Task: estimate the PBE result for Ti4HfCN4 (space group R3m) (+1% [11-20] uniaxial strain).
Answer: c-axis lattice parameter 37.26 Å, mass per unit volume 7.109 g/cm^3, average nearest-neighbor distance 2.148 Å, shortest Hf–neighbor distance in the first coordination shell 2.230 Å, longest Hf–X distance (X = first-shell neighbor) 2.259 Å and average lateral strain -0.229 %

Q: What does PBEsol give for Sr2MnFeO6 (space group P4/mmm) (under biaxial strain of +1.6% in the (100) plane)?
A: The c-axis lattice parameter is 3.844 Å, the mass per unit volume is 5.665 g/cm^3, the average nearest-neighbor distance is 2.061 Å, the shortest Mn–neighbor distance in the first coordination shell is 1.912 Å, the longest Mn–X distance (X = first-shell neighbor) is 1.922 Å and the strain perpendicular to the (100) plane is -0.964 %.

Task: estimate the PBEsol result for Ni4AgCuSn2 (space group P4/mmm) (+1% [100] uniaxial strain).
Answer: c-axis lattice parameter 6.175 Å, mass per unit volume 9.916 g/cm^3, average nearest-neighbor distance 2.573 Å, shortest Ag–neighbor distance in the first coordination shell 2.648 Å, longest Ag–X distance (X = first-shell neighbor) 3.088 Å and average lateral strain -0.492 %

Q: What does PBEsol give for Al3In (space group I4/mmm) (under biaxial strain of +2% in the (001) plane) (remark: doubtful: the k-mesh, or the interpolation on it, may be too coarse)?
A: The c-axis lattice parameter is 8.113 Å, the mass per unit volume is 4.303 g/cm^3, the average nearest-neighbor distance is 2.961 Å, the shortest Al–neighbor distance in the first coordination shell is 2.961 Å, the longest Al–X distance (X = first-shell neighbor) is 3.051 Å and the strain perpendicular to the (001) plane is -2.587 %.

Task: estimate the PBEsol result for Hg4Sb (space group R-3m) (under an applied pressure of 4.5 GPa) (remark: doubtful).
Answer: c-axis lattice parameter 36.53 Å and shortest Sb–neighbor distance in the first coordination shell 3.166 Å

Task: estimate the PBEsol result for Ti3Ta2Al11 (space group P4mm) (+2.4% [100] uniaxial strain).
Answer: c-axis lattice parameter 16.46 Å, mass per unit volume 5.273 g/cm^3, average nearest-neighbor distance 2.768 Å, shortest Al–neighbor distance in the first coordination shell 2.754 Å, longest Al–X distance (X = first-shell neighbor) 2.927 Å and average lateral strain -0.651 %

Task: estimate the r2SCAN result for LaPd2Ge2 (space group I4/mmm) (+2% uniaxial strain along [100]).
Answer: c-axis lattice parameter 10.03 Å, mass per unit volume 8.409 g/cm^3, average nearest-neighbor distance 2.679 Å, shortest La–neighbor distance in the first coordination shell 3.313 Å, longest La–X distance (X = first-shell neighbor) 3.375 Å and average lateral strain -0.574 %
Experiment gives unstrained LaPd2Ge2 (CeAl2Ga2 type, I4/mmm) a = 4.338, c = 10.063 Å.

Task: estimate the PBEsol result for Cu2GaAlO4 (space group P-3m1) (under biaxial strain of +3.6% in the (10-10) plane).
Answer: c-axis lattice parameter 11.76 Å, mass per unit volume 5.477 g/cm^3, average nearest-neighbor distance 1.916 Å, shortest Ga–neighbor distance in the first coordination shell 1.967 Å, longest Ga–X distance (X = first-shell neighbor) 2.021 Å and strain perpendicular to the (10-10) plane -2.264 %

Task: estimate the r2SCAN result for Cu3PTe4 (space group I-42m) (under biaxial strain of +1% in the (100) plane).
Answer: c-axis lattice parameter 11.77 Å, mass per unit volume 5.891 g/cm^3, average nearest-neighbor distance 2.548 Å, shortest Te–neighbor distance in the first coordination shell 2.538 Å, longest Te–X distance (X = first-shell neighbor) 2.587 Å and strain perpendicular to the (100) plane -1.189 %

Task: estimate the PBEsol result for ScVAlC (space group P-6m2) (-2% [11-20] uniaxial strain).
Answer: c-axis lattice parameter 14.01 Å, mass per unit volume 4.075 g/cm^3, average nearest-neighbor distance 2.269 Å, shortest V–neighbor distance in the first coordination shell 2.010 Å, longest V–X distance (X = first-shell neighbor) 2.036 Å and average lateral strain 0.440 %

Q: What does r2SCAN give for BaCaHfZrO6 (space group I-4) (under biaxial strain of +1% in the (100) plane)?
A: The c-axis lattice parameter is 8.428 Å, the mass per unit volume is 6.452 g/cm^3, the average nearest-neighbor distance is 2.197 Å, the shortest Hf–neighbor distance in the first coordination shell is 2.078 Å, the longest Hf–X distance (X = first-shell neighbor) is 2.095 Å and the strain perpendicular to the (100) plane is -0.740 %.

Task: estimate the PBEsol result for rutile titania (space group P42/mnm) (+2% [100] uniaxial strain).
Answer: c-axis lattice parameter 2.935 Å, mass per unit volume 4.252 g/cm^3, average nearest-neighbor distance 1.944 Å, shortest Ti–neighbor distance in the first coordination shell 1.944 Å, longest Ti–X distance (X = first-shell neighbor) 1.987 Å and average lateral strain -0.772 %
In the lab, unstrained TiO2 (rutile, P42/mnm) shows a = 4.58, c = 2.95 Å and a density of 4.23 g/cm³ (from specific gravity).